First-principles data

- K2CdBr2Cl2 (C2/m, monoclinic): DD-r2SCANH computed band gap E_g 6.38 eV